Simulation summary

* Si0.5Ge0.5(100)-(2×1):Cl with one Cl per dimer atom, surface Si atom (bonded to Cl, Si and 3 Ge; 2.9 Å below the adsorbate-free surface's top heavy atom) beside intact adsorbed pyridine, surface coverage 0.82 nm⁻²: HSE06 ΔSCF on r2SCAN+rVV10 geometries (remark: one random arrangement of the alloy; a bond of the surface opens) core-level Si 2p3/2 binding energy (from the vacuum level of the adsorbate-free surface, calibrated to one measured line) 106.00 eV, core-level Si 2p3/2 binding-energy shift (relative to the substrate's own line) 0.57 eV
* fluorinated wurtzite ZnO(10-10), with 11.9 F per nm², Si atom (in H2ISi; bonded to 2 H and I, and to F of the surface) of reacted SiH2I2 (split into FH2ISi (with F from the slab, with no bond to the surface) and I (on Zn)), coverage 0.75 per nm²: HSE06 ΔSCF on r2SCAN+rVV10 geometries (remark: its lab check passed, but had no case like this; the surface is metastable, as it has a lower form; other products may be lower) core-level Si 2p3/2 binding energy (from the vacuum level of the adsorbate-free surface, calibrated to one measured line) 108.52 eV
* fully H-covered Si(110) (one terminal H per top Si), surface Si atom (bonded to H and 3 Si; 2.0 Å below the adsorbate-free surface's top heavy atom) beside reacted Cl2 (split into 2 × Cl (on Si)), surface coverage 0.80 nm⁻²: r2SCAN ΔSCF on r2SCAN+rVV10 geometries (remark: other products may be lower) core-level Si 2p3/2 binding energy (from the vacuum level of the adsorbate-free surface, calibrated to one measured line) 104.06 eV, core-level Si 2p3/2 binding-energy shift (relative to the substrate's own line) 0.17 eV, initial-state part of the Si 2p3/2 shift (relative to the substrate's own line) -0.01 eV, final-state (screening) part of the Si 2p3/2 shift (relative to the substrate's own line) 0.18 eV
* bare CoSi2(111), ending in a Si-Co-Si trilayer, surface Si atom (bonded to 4 Co, and to Hf of the adsorbate; 1.5 Å below the adsorbate-free surface's top heavy atom) beside intact adsorbed HfCp(NMe2)3, coverage 0.91 per nm²: RPBE ΔSCF on r2SCAN+rVV10 geometries (remark: its lab check passed, but had no case like this; partly dissociated, with a bond stretched by over 18%) core-level Si 2p3/2 binding energy (from the Fermi level, calibrated to one measured line) 99.47 eV, core-level Si 2p3/2 binding-energy shift (relative to the substrate's own line) -0.03 eV
* bare NiSi (010) substrate (Pnma axes, b < a, c), surface Si atom (bonded to 4 Ni and Si, and to Ru of the adsorbate; 0.2 Å above the adsorbate-free surface's top heavy atom; one of 2 alike) beside intact adsorbed Ru(EtCp)2, surface coverage 0.44 nm⁻²: r2SCAN ΔSCF on r2SCAN+rVV10 geometries (remark: its lab check passed, but had no case like this; the thin slab distorts; the surface is metastable, as it has a lower form; partly dissociated, with a bond stretched by over 18%) core-level Si 2p3/2 binding energy (from the Fermi level, calibrated to one measured line) 99.08 eV, core-level Si 2p3/2 binding-energy shift (relative to the substrate's own line) -0.48 eV, initial-state part of the Si 2p3/2 shift (relative to the substrate's own line) -0.46 eV, final-state (screening) part of the Si 2p3/2 shift (relative to the substrate's own line) -0.02 eV
* a-InGaZnO4 (6.9 OH/nm²), Si atom (in Cl2HOSi; bonded to O and 2 Cl, and to O of the surface) of the adsorbed product of the step O-SiCl3* + H2O → O-SiCl2(OH)* + HCl (earlier: SiCl4 binds at O-H and loses Cl as HCl), surface coverage 0.86 nm⁻²: HSE06 ΔSCF on r2SCAN+rVV10 geometries (remark: its lab check passed, but had no case like this; one small patch, and a learned potential made the glass; the surface is metastable, as it has a lower form; the product may have lower forms) core-level Si 2p3/2 binding energy (from the vacuum level of the adsorbate-free surface, calibrated to one measured line) 107.69 eV
* bare β-Ga2O3(010), Si atom (bonded to 3 C and N) of intact adsorbed SiMe3(NMe2), coverage 0.73 per nm²: PBEsol ΔSCF on r2SCAN+rVV10 geometries (remark: its lab check passed, but had no case like this; the surface is metastable, as it has a lower form) core-level Si 2p3/2 binding energy (from the vacuum level of the adsorbate-free surface, calibrated to one measured line) 106.88 eV
* bare bixbyite In2O3(111), Si atom (in H2ISi; bonded to 2 H and I, and to O of the surface) of reacted SiH2I2 (split into H2ISi (on O) and I (on In)), coverage 0.56 per nm²: PBEsol ΔSCF on r2SCAN+rVV10 geometries (remark: its lab check passed, but had no case like this; other products may be lower) core-level Si 2p3/2 binding energy (from the vacuum level of the adsorbate-free surface, calibrated to one measured line) 107.30 eV
* hydroxylated monoclinic ZrO2(-111) surface (4.5 bridging OH/nm²), Si atom (bonded to O and 3 C) of intact adsorbed SiMe3(OMe), surface coverage 0.75 nm⁻²: r2SCAN ΔSCF on r2SCAN+rVV10 geometries (remark: its lab check passed, but had no case like this; a bond of the surface opens) core-level Si 2p3/2 binding energy (from the vacuum level of the adsorbate-free surface, calibrated to one measured line) 106.16 eV
* (0001) face of low quartz (α-SiO2), terminated by geminal silanols at 9.7 per nm², Si atom (in SiH3; bonded to 3 H, and to O of the surface) of the adsorbed product of the step O-H* + SiH3(NiPr2) → O-SiH3* + HNiPr2, surface coverage 0.70 nm⁻²: r2SCAN ΔSCF on r2SCAN+rVV10 geometries (remark: its lab check passed, but had no case like this; the product may have lower forms) core-level Si 2p3/2 binding energy (from the vacuum level of the adsorbate-free surface, calibrated to one measured line) 107.37 eV, core-level Si 2p3/2 binding-energy shift (relative to the substrate's own line) -1.32 eV, initial-state part of the Si 2p3/2 shift (relative to the substrate's own line) -1.45 eV, final-state (screening) part of the Si 2p3/2 shift (relative to the substrate's own line) 0.13 eV
* non-passivated (11-20) surface of 4H-SiC, surface Si atom (bonded to 3 C, and to N of the adsorbate; 0.1 Å below the adsorbate-free surface's top heavy atom) beside intact adsorbed aniline, surface coverage 0.93 nm⁻²: HSE06 ΔSCF on r2SCAN+rVV10 geometries core-level Si 2p3/2 binding energy (from the vacuum level of the adsorbate-free surface, calibrated to one measured line) 105.58 eV, core-level Si 2p3/2 binding-energy shift (relative to the substrate's own line) 0.01 eV
* bare (0001) β-Si3N4, surface Si atom (bonded to 3 N, and to F of the adsorbate; 0.4 Å below the adsorbate-free surface's top heavy atom; one of 2 alike) beside intact adsorbed SiF4, surface coverage 0.67 nm⁻²: r2SCAN ΔSCF on r2SCAN+rVV10 geometries (remark: its lab check passed, but had no case like this; the surface is metastable, as it has a lower form; partly dissociated, with a bond stretched by over 18%; at best metastable, as a reacted form is lower) core-level Si 2p3/2 binding energy (from the vacuum level of the adsorbate-free surface, calibrated to one measured line) 107.73 eV, core-level Si 2p3/2 binding-energy shift (relative to the substrate's own line) 0.92 eV, initial-state part of the Si 2p3/2 shift (relative to the substrate's own line) 0.74 eV, final-state (screening) part of the Si 2p3/2 shift (relative to the substrate's own line) 0.18 eV
* GaAs(110), with one OH on each top Ga and one H on each top As, Si atom (in Cl5Si2; bonded to 2 Cl and Si, and to O of the surface) of the adsorbed product of the step O-H* + Si2Cl6 → O-Si(SiCl3)Cl2* + HCl (SiCl3 = trichlorosilyl), coverage 0.74 per nm²: r2SCAN ΔSCF on r2SCAN+rVV10 geometries (remark: its lab check passed, but had no case like this; the surface is metastable, as it has a lower form; the product may have lower forms) core-level Si 2p3/2 binding energy (from the vacuum level of the adsorbate-free surface, calibrated to one measured line) 107.28 eV
* HfO2(-111) (monoclinic, fluorinated, F coverage 18.3 nm⁻²), Si atom (bonded to 2 H and 2 N) of intact adsorbed SiH2(NHtBu)2, surface coverage 0.76 nm⁻²: PBEsol ΔSCF on r2SCAN+rVV10 geometries (remark: its lab check passed, but had no case like this; the surface is metastable, as it has a lower form; a bond of the surface opens) core-level Si 2p3/2 binding energy (from the vacuum level of the adsorbate-free surface, calibrated to one measured line) 106.75 eV
* AlN(10-10) with 1 ML of NH2 on Al and 1 ML of H on N (1 ML = one per top-layer atom of that element), Si atom (in C4H13N2Si; bonded to H and 2 N, and to N of the surface) of the adsorbed product of the step N-H* + SiH(NMe2)3 → N-SiH(NMe2)2* + HNMe2, surface coverage 1.08 nm⁻²: r2SCAN ΔSCF on r2SCAN+rVV10 geometries (remark: its lab check passed, but had no case like this; the product may have lower forms) core-level Si 2p3/2 binding energy (from the vacuum level of the adsorbate-free surface, calibrated to one measured line) 105.05 eV
* clean c-TaN(100) with a distorted structure, Si atom (bonded to 4 Cl, and to Ta of the surface) of intact adsorbed SiCl4, surface coverage 0.65 nm⁻²: RPBE ΔSCF on r2SCAN+rVV10 geometries (remark: its lab check passed, but had no case like this; the thin slab distorts; the surface is metastable, as it has a lower form; partly dissociated, with a bond stretched by over 18%; the slab is probably too thin, so it may be 0.4 eV off; at best metastable, as a reacted form is lower) core-level Si 2p3/2 binding energy (from the Fermi level, calibrated to one measured line) 101.76 eV
* bare MgO(100), Si atom (in Cl3Si; bonded to 3 Cl, and to Mg of the surface) of the adsorbed product of the step Si2Cl6 → SiCl3* + SiCl3* (SiCl3 = trichlorosilyl), coverage 0.71 per nm²: HSE06 ΔSCF on r2SCAN+rVV10 geometries (remark: its lab check passed, but had no case like this; the product may have lower forms) core-level Si 2p3/2 binding energy (from the vacuum level of the adsorbate-free surface, calibrated to one measured line) 105.82 eV
* bare (111)-oriented copper surface, Si atom (in SiH2; bonded to 2 H, and to 3 Cu of the surface) of the adsorbed product of the step SiH3* → SiH2* + H* (earlier: SiH4 dissociates at its bond to H), surface coverage 1.14 nm⁻²: r2SCAN ΔSCF on r2SCAN+rVV10 geometries (remark: its lab check passed, but had no case like this; the product may have lower forms) core-level Si 2p3/2 binding energy (from the Fermi level, calibrated to one measured line) 99.16 eV
* clean (001)-oriented C54 TiSi2 surface, surface Si atom (bonded to Si and 4 Ti, and to In of the adsorbate; level with the adsorbate-free surface's top heavy atom) beside reacted InCl3 (split into In (on Si) and 3 × Cl (on Ti)), surface coverage 0.64 nm⁻²: r2SCAN ΔSCF on r2SCAN+rVV10 geometries (remark: its lab check passed, but had no case like this; the thin slab distorts; the surface is metastable, as it has a lower form; other products may be lower) core-level Si 2p3/2 binding energy (from the Fermi level, calibrated to one measured line) 99.09 eV, core-level Si 2p3/2 binding-energy shift (relative to the substrate's own line) 0.11 eV, initial-state part of the Si 2p3/2 shift (relative to the substrate's own line) 0.30 eV, final-state (screening) part of the Si 2p3/2 shift (relative to the substrate's own line) -0.19 eV
* bare Pd(111), Si atom (in H6NSi3; bonded to 2 H and N, and to 3 Pd of the surface; one of 3 alike) of reacted trisilylamine (split into H6NSi3 (on Pd) and 3 × H (on Pd)), coverage 0.95 per nm²: PBEsol ΔSCF on r2SCAN+rVV10 geometries (remark: its lab check passed, but had no case like this; other products may be lower) core-level Si 2p3/2 binding energy (from the Fermi level, calibrated to one measured line) 100.19 eV
* bare (110)-oriented tungsten surface, Si atom (bonded to H, and to 3 W of the surface) of intact adsorbed SiH4, surface coverage 0.88 nm⁻²: PBEsol ΔSCF on r2SCAN+rVV10 geometries (remark: its lab check passed, but had no case like this; partly dissociated, with a bond stretched by over 18%; at best metastable, as a reacted form is lower) core-level Si 2p3/2 binding energy (from the Fermi level, calibrated to one measured line) 100.22 eV
* bare Ir(111), Si atom (bonded to O and 3 C) of intact adsorbed SiMe3(OH), coverage 0.98 per nm²: PBEsol ΔSCF on r2SCAN+rVV10 geometries (remark: its lab check passed, but had no case like this) core-level Si 2p3/2 binding energy (from the Fermi level, calibrated to one measured line) 100.80 eV
* bare TiN(100), Si atom (bonded to C and 3 Cl, and to N of the surface) of intact adsorbed SiMeCl3, coverage 0.86 per nm²: RPBE ΔSCF on r2SCAN+rVV10 geometries (remark: its lab check passed, but had no case like this; at best metastable, as a reacted form is lower) core-level Si 2p3/2 binding energy (from the Fermi level, calibrated to one measured line) 102.24 eV
* bare Ge(100) in the p(2×2) buckled-dimer reconstruction, Si atom (bonded to 3 H and N) of intact adsorbed SiH3(NiPr2), surface coverage 0.78 nm⁻²: r2SCAN ΔSCF on r2SCAN+rVV10 geometries (remark: its lab check passed, but had no case like this) core-level Si 2p3/2 binding energy (from the vacuum level of the adsorbate-free surface, calibrated to one measured line) 106.03 eV